With transition-state theory on ωB97M-V//PBE0-D3(BJ), we obtain for the gas-phase reaction Se(NEt2)2 → SeH(NEt2) + EtN=CHMe (remark: not checked against measurements; unsure, as CCSD(T) disagrees) a log10 of the first-order rate coefficient at the high-pressure limit, in s⁻¹, at 200 °C of -11.0, a log10 of the first-order rate coefficient at the high-pressure limit, in s⁻¹, at 300 °C of -6.7 and a log10 of the first-order rate coefficient at the high-pressure limit, in s⁻¹, at 400 °C of -3.7. Calculations on polar orthorhombic (Pca21) Hf0.5Zr0.5O2 with Al on 12.5% of the cation sites and compensating vacancies on 3.12% of the O sites ((111) film at 0% biaxial strain, one quasi-random Hf14Zr14Al4O62 cell) with r2SCAN+rVV10 (remark: the polar phase is strongly distorted; a more distorted form of the stress-free polar phase is lower) yield an average Born effective charge of Al of 3.32 e, an average Born effective charge of Hf of 5.15 e, an average Born effective charge of Zr of 5.24 e and an average Born effective charge of O of -2.56 e. With RPBE, we obtain for a 2-atom Rh cluster on bare NiAl(110) (lowest form found, unreacted with the surface) (remark: the same calculation in r2SCAN+rVV10 missed its lab check) a cluster binding energy per atom vs. separated adatoms on the surface (positive = bound) of 0.13 eV, a detachment energy of one atom to an isolated adatom of 0.27 eV, a formation energy per metal atom (reference: bulk metal) of 0.75 eV and an average energy per atom needed to remove all atoms of the cluster from the surface to vacuum as free atoms of 4.24 eV. Calculations on gaseous Si2HCl5 (name: pentachlorodisilane) with ωB97X-D3(BJ) yield a per-atom Cl Hirshfeld charge of -0.09 e, a Hirshfeld fragment charge q(SiH) of 0.20 e and a Hirshfeld net atomic charge of the Si with no bonded H neighbors of 0.25 e. Calculations on the conversion of adsorbed MoO2Br2 and adsorbed SiCl3 into adsorbed MoO2Br and adsorbed SiBrCl3 on Si-terminated tetragonal MoSi2(112) with optB88-vdW//rev-vdW-DF2 (remark: this method puts whole depositions too far uphill; the surface itself rearranges) yield a reaction energy at infinite separation of the adsorbed species of 0.53 eV. Calculations on the reaction [C2H5O]* + Ru(EtCp)2 → EtCp* + [C2H5O]Ru(EtCp) (Ru(EtCp)2 = bis(ethylcyclopentadienyl)ruthenium) at a full inhibitor layer of ethanol (bound by EtOH + OH* → C2H5O* + H2O; 4.1 per nm²), less one molecule per cell, on a-TiO2 (4.1 OH/nm²) (1.46 nm² supercell) with HSE06-D3(BJ)//r2SCAN+rVV10 (remark: not checked against measurements; one patch of a glass that a learned potential made; the separated products may be too high) yield an energy of the separated products relative to the separated reactants of 2.56 eV. Calculations on a Zn atom (bonded to 4 O at 1.93 to 2.12 Å) in a-InGaZnO4 cooled at a rate of 270 × 10¹² K/s (non-defective cell, melt-quench realization 7) with r2SCAN with semicore states (remark: such values missed their lab check; a learned potential made the glass) yield a nuclear quadrupole coupling constant C_Q of ⁶⁷Zn of 28.1 MHz. With ωB97M-V/SMD//B3LYP-D4 with no outer waters, we obtain for aqueous-phase [Zn(H2NSO3)(H2O)5]+ (octahedral, singlet, ligand bound by 1 amide N; ligand, in any protonation state: sulfamate) a Wiberg bond order from Zn to the ligand's amide N of 0.13, a WBI_min(Zn–OH2) of 0.11 and a maximum Zn–OH₂ Wiberg bond index of 0.12. Calculations on the gas-phase dissociation PHF2 → PF2 + H with ωB97M-V//ωB97X-D3(BJ) (remark: not checked against measurements) yield a 0 K bond dissociation energy of 3.15 eV. With rev-vdW-DF2, we obtain for the reaction SiF3CH3* → SiF2CH3* + F* on Mo(110) (remark: this method missed its lab check; DFT didn't follow the whole path) a reaction barrier measured from the adsorbed reactant of 0.31 eV and a transition-state energy referenced to the vapour-phase reactant of -0.01 eV. With r2SCAN, we obtain for slip by [0001] on (10-10) in InP (P63mc) (between atomic planes 2.41 Å apart) a magnitude of the slip vector of 6.846 Å. Calculations on MoO2Cl2 adsorbed on a full inhibitor layer of (dimethylamino)trimethylsilane (bound by SiMe3(NMe2) + H* → SiC3H9* + C2H7N; 3.4 per nm²), less one molecule per cell, on Si(100)-(2×1), with one OH and one H on each dimer, and every OH on the same side of the row (1.18 nm² cell) with rev-vdW-DF2//r2SCAN+rVV10 (remark: not checked against measurements) yield a molecular E_ads, negative for exothermic adsorption of -0.66 eV. With r2SCAN-D4//ωB97X-D3(BJ), we obtain for the gas-phase dissociative electron attachment e⁻ + TiCl3(OPh) → TiCl2(OPh)⁻ + Cl (remark: not checked against measurements) a thermodynamic threshold energy at 0 K of 2.76 eV. With r2SCAN, we obtain for an O atom (bonded to 3 In and 1 Zn; 3.48 Å from the defect) at an O vacancy holding one H (charge +1; as H on metal; the missing O was bonded to 2 In and 1 Zn; nearest metals In at 2.1 Å, In at 2.1 Å, Zn at 2.2 Å, In at 3.2 Å and Zn at 3.2 Å) in a-InGaZnO (In:Ga:Zn = 5:1:3) (remark: such values missed their lab check; a learned potential made the glass) a C_Q(¹⁷O) of -1.01 MHz and an asymmetry parameter η of the electric field gradient tensor of 0.11. Calculations on H2S/hydroxylated m-ZrO2(-111), bridging OH density 4.5 nm⁻² (coverage 0.75 per nm², reacted: split into SH (on Zr) and H (on O), 1 S-H bond opened) with HSE06-D3//r2SCAN+rVV10 (remark: not checked against measurements; other products may be lower) yield a reactive chemisorption energy, gas-phase reference (negative = exothermic) of -1.36 eV. Calculations on C54 TiSi2(001) under a thin melt-quenched SiO2 layer (layer of 38 atoms per nm², mean of 2 samples, 157 Å² surface cell, with a the shortest axis and c the longest) with r2SCAN (remark: not checked against measurements; a learned potential made the layer; the bare face reconstructs in this cell) yield a k∥-conserving fraction of electron reflection of 0.39 and an interband reflection fraction for electrons of 0.50. With binary-encounter-Bethe (BEB) theory on Hartree-Fock orbitals with an ωB97M-V threshold, we obtain for gaseous MoO2(NH2) (name: amidodioxomolybdenum) (remark: not checked against measurements; Hartree-Fock's electronic state may differ from DFT's) a total electron-impact ionization cross section Q_ion(70 eV) of 8.74 Å², a total electron-impact ionization cross section Q_ion(100 eV) of 8.90 Å², a total electron-impact ionization cross section Q_ion(200 eV) of 7.59 Å², a total electron-impact ionization cross section Q_ion(500 eV) of 4.72 Å² and a total electron-impact ionization cross section Q_ion(1000 eV) of 2.93 Å². With ωB97X-D3(BJ), we obtain for gaseous Ga(NH3)⁺ (singlet, cation of: amminegallium) a Ga–N separation of 2.281 Å. Calculations on a Si vacancy near the interface of pseudomorphic Si0.75Ge0.25 on Si(001) (3.4 Å into the Si0.75Ge0.25 from interface 1, at a site bonded to 4 Si) with HISS (remark: one site in one model; a nearby site is lower; a lower state of another sort isn't counted; the same calculation in HSE06 missed its lab check) yield an effective correlation energy U_eff at charge state +1 of 0.21 eV, an effective correlation energy U_eff at charge state 0 of 0.75 eV and an effective correlation energy U_eff at charge state -1 of -0.37 eV. Calculations on gas-phase GeCl(OH)2 fragmentation yielding GeCl(OH) and OH with B2GP-PLYP-D3(BJ)//ωB97X-D3(BJ) (remark: not checked against measurements) yield a 0 K bond dissociation energy of 2.09 eV. With r2SCAN, we obtain for an O atom (bonded to 1 In, 1 Ga and 2 Zn; to 1 In, 1 Ga and 1 Zn without the defect; 3.23 Å from the defect) at an O vacancy holding one H (charge -1; as H on metal; the missing O was bonded to 1 In, 1 Ga and 1 Zn; nearest metals Zn at 1.9 Å, In at 2.2 Å, Ga at 2.4 Å, Ga at 3.0 Å and Ga at 3.4 Å) in a-InGaZnO (In:Ga:Zn = 2:1:1) (remark: such values missed their lab check; a learned potential made the glass; metals trap two of the electrons, and in HSE06 such forms are almost never as stable as charge +1; includes a lasting rearrangement of the glass) a C_Q(¹⁷O) of 3.84 MHz and an asymmetry parameter η of the electric field gradient tensor of 0.34. Calculations on the reaction OH* + BuSH → SBu* + H2O (BuSH = butanethiol) on wurtzite-phase ZnO(0001) hydroxylated to a coverage of 5.6 bridge-bonded OH per nm² (1.08 nm² slab cell, gas phase at 10 Pa) with transition-state theory on rev-vdW-DF2//r2SCAN+rVV10 (remark: this method missed its lab check on sticking probabilities; an upper limit; includes a rearrangement of the surface; no saddle was found; the polar slab has an unscreened field; with estimated vibrations) yield a log10 of the net turnover frequency in s⁻¹ at 150 °C, neglecting competing reactions of 4.4, a log10 of the net turnover frequency in s⁻¹ at 250 °C, neglecting competing reactions of 4.4, a log10 of the net turnover frequency in s⁻¹ at 350 °C, neglecting competing reactions of 4.3 and a log10 of the net turnover frequency in s⁻¹ at 450 °C, neglecting competing reactions of 4.3. Calculations on gaseous ZrBr3 (name: zirconium tribromide) with binary-encounter-Bethe (BEB) theory on Hartree-Fock orbitals with an ωB97M-V threshold (remark: not checked against measurements; Hartree-Fock's electronic state may differ from DFT's) yield a total electron-impact ionization cross section Q_ion(8 eV) of 0.00795 Å², a total electron-impact ionization cross section Q_ion(10 eV) of 0.241 Å², a total electron-impact ionization cross section Q_ion(12 eV) of 0.522 Å², a total electron-impact ionization cross section Q_ion(15 eV) of 3.25 Å², a total electron-impact ionization cross section Q_ion(20 eV) of 7.51 Å² and a total electron-impact ionization cross section Q_ion(30 eV) of 12.2 Å². With LAK on r2SCAN geometries, we obtain for a Ga atom (neighbours O at 1.89, 1.92, 2.01 and 2.08 Å; H at 1.53 Å; nearest metal Ga at 2.77 Å; 1.53 Å from the defect) at an O vacancy holding two H (charge 0; as two H on metals; the missing O was bonded to 3 Ga; nearest metals Ga at 2.0 Å, Ga at 2.0 Å, Ga at 2.5 Å, Ga at 3.2 Å and Ga at 3.6 Å) in amorphous In-Ga mixed oxide with a molar In-to-Ga ratio of 1:5 (remark: such values missed their lab check; a learned potential made the glass) a C_Q(⁷¹Ga) of -34.3 MHz and an asymmetry parameter η of the electric field gradient tensor of 0.20. With rev-vdW-DF2, we obtain for CHNC(CH3)NC adsorbed on Ir(111) (remark: this method missed its lab check) a reaction energy to form it from the gases CH4, NH3 and H2 of 4.29 eV. Calculations on the reaction HCOOH* → CHOH* + O* on Ru(0001) precovered with 9.8 CO per nm² (1.02 nm² cell) with rev-vdW-DF2 (remark: this method missed its lab check on clean surfaces' barriers; any barrier to entering the layer is left out) yield a transition-state energy referenced to the vapour-phase reactant of 0.25 eV. Calculations on the manganese–technetium neutral-atom pair in isolation (most stable electronic state found, E = 0 for the dissociated atoms) with scalar-relativistic CCSD(T) (remark: not checked against measurements; less sure, as one determinant describes the pair poorly) yield an interatomic potential energy U(r) at r = 1.4 Å of 9.597 eV, an interatomic potential energy U(r) at r = 1.5 Å of 4.886 eV, an interatomic potential energy U(r) at r = 1.6 Å of 2.306 eV, an interatomic potential energy U(r) at r = 1.8 Å of 1.394 eV and an interatomic potential energy U(r) at r = 2 Å of 0.668 eV. Calculations on the Lu vacancy on Al/Lu-terminated C15 Al2Lu(110) (bulk-truncated surface, most stable termination) with PBEsol (remark: the same calculation in r2SCAN missed its lab check on pure metals' adatoms; this ideal face wouldn't be stable in equilibrium) yield a barrier height for migration along the [-110] direction of 0.95 eV and an E_a of diffusion ∥ [-110], formation energy included, stoichiometric crystal at 300 °C of 1.49 eV. Calculations on an O atom (bonded to 4 Zn; to 1 In and 3 Zn without the defect; 1.86 Å from the defect) at an O vacancy holding one H (charge +1; as H on metal; the missing O was bonded to 1 In and 4 Zn; nearest metals Zn at 1.8 Å, Zn at 2.2 Å, In at 2.2 Å, Zn at 2.6 Å and Zn at 2.7 Å) in amorphous In-Zn mixed oxide with a molar In-to-Zn ratio of 1:5 with HSE06 on r2SCAN geometries (remark: such values missed their lab check; a learned potential made the glass) yield a C_Q(¹⁷O) of -2.81 MHz. Calculations on an O interstitial (O_i) in zinc-blende ZnS (F-43m, #216) (ground-state configuration along the migration path) with r2SCAN (remark: not checked against measurements) yield a lowest principal value of the force dipole tensor at defect charge q = 0 (positive when it dilates the crystal) of 2.9 eV, an intermediate eigenvalue of the elastic dipole tensor in charge state 0 (positive for lattice expansion) of 3.2 eV and a highest principal component of the elastic dipole tensor, P_max (charge state 0, positive for expansion of the host) of 10.9 eV. Calculations on an Ir interstitial (Ir_i) in 4H-SiC (P6_3mc, #186) (M_tot = 1 μ_B at q = +2, M_tot = 0 μ_B at q = +1, metastable state at q = +2) with DD-r2SCAN (remark: one charge is never the lowest (negative U); from an extrapolated curve; such barriers missed their lab check, and real ones can be far lower) yield a ΔE_b for hole capture, q = +1 (classical, from potential energy curves along the configuration coordinate) of 0.00 eV. Calculations on MoOCl4 adsorbed on a full inhibitor layer of (dimethylamino)trimethylsilane (bound by SiMe3(NMe2) + H* → SiC3H9* + C2H7N; 2.7 per nm²), less one molecule per cell, on a-Al2O3 (7.2 OH/nm²) (1.11 nm² slab cell, gas phase at 10 Pa) with transition-state theory on r2SCAN+rVV10 (remark: not checked against measurements; one patch of a glass that a learned potential made; the slab has a lower form; with estimated vibrations) yield a base-10 logarithm of the equilibrium fractional coverage of the intact adsorbate at 400 °C, without reactions of -7.3.